Computed values

Crystal & Symmetry & Case & Functional & Remark & Surface energy σ [J m-2] \\
\hline
Sr$_{2}$Sb (001) surface & I4/mmm & - & r2SCAN+rVV10 & - & 0.56 \\
Sr2MnTeO6 & P21/c & (10-1) surface & DFT (r2SCAN) & perhaps lowered by a distortion & 1.16 \\